DFT results

bare (001) surface of the monoclinic polymorph of WO3, ordered monolayer of the phosphonic acid C12H11O3P (R-PO(OH)2 → RPO3H* + H*, R = biphenyl-4-yl, H* on a surface anion), 1.84 molecules per square nanometre, with 1 in the computational cell
functional: BEEF-vdW on rev-vdW-DF2 geometries
remark: this kind of calculation missed its lab check; such changes were mostly too negative; protons moved, so the layer isn't quite the equation's product
WF shift vs. uncoated substrate (flat-band vacuum-level step): -1.10 eV

bare Co(0001), ordered monolayer of the phosphonic acid C8H19O3P (R-PO(OH)2 → RPO3* + H2, R = octyl), 4.76 molecules per nm², 1 per cell
functional: rev-vdW-DF2
remark: this kind of calculation missed its lab check; such changes were mostly too negative
overlayer-induced change in work function ΔW: -1.85 eV

clean (100) facet of TiN, ordered monolayer of the carboxylic acid C13H10O2 (R-COOH → RCOO* + ½ H2, R = biphenyl-4-yl), 4.48 molecules per square nanometre, with 2 in the computational cell
functional: BEEF-vdW on rev-vdW-DF2 geometries
remark: this kind of calculation missed its lab check; such changes were mostly too negative
overlayer-induced change in work function ΔW: -0.09 eV

clean Ta(110), ordered monolayer of the carboxylic acid C9H18O2 (R-COOH → RCOO* + ½ H2, R = octyl), 3.72 molecules per square nanometre, with 2 in the computational cell
functional: BEEF-vdW on rev-vdW-DF2 geometries
remark: this kind of calculation missed its lab check; such changes were mostly too negative; a carboxylate has bent over, and binds through its carbon too
overlayer-induced change in work function ΔW: -1.25 eV

clean Ru(0001), ordered monolayer of the thiol C2H6S (R-SH → RS* + ½ H2, R = ethyl), 5.29 molecules per square nanometre, with 1 in the computational cell
functional: BEEF-vdW on rev-vdW-DF2 geometries
remark: this kind of calculation missed its lab check; such changes were mostly too negative
overlayer-induced change in work function ΔW: -2.24 eV

clean (111) facet of Cu2O, ordered monolayer of the carboxylic acid C7H5F9O2 (R-COOH → RCOO* + H*, R = 1H,1H,2H,2H-perfluorohexyl, H* on a surface anion), 1.61 molecules per square nanometre, with 1 in the computational cell
functional: BEEF-vdW on rev-vdW-DF2 geometries
remark: this kind of calculation missed its lab check; such changes were mostly too negative; a non-stoichiometric surface may be more stable; includes a rearrangement of the surface
WF shift vs. uncoated substrate (flat-band vacuum-level step): -0.51 eV

bare (-111) surface of the monoclinic polymorph of ZrO2, ordered monolayer of the thiol C6H6S (R-SH → RS* + H*, R = phenyl, H* on a surface anion), 2.25 molecules per square nanometre, with 1 in the computational cell
functional: r2SCAN+rVV10 on rev-vdW-DF2 geometries
remark: this kind of calculation missed its lab check; such changes were mostly too negative
WF shift vs. uncoated substrate (flat-band vacuum-level step): -0.47 eV

clean Cu(111), ordered monolayer of the phosphonic acid C12H27O3P (R-PO(OH)2 → RPO3H* + ½ H2, R = dodecyl), 5.21 molecules per square nanometre, with 2 in the computational cell
functional: rev-vdW-DF2
remark: this kind of calculation missed its lab check; such changes were mostly too negative
overlayer-induced change in work function ΔW: -1.08 eV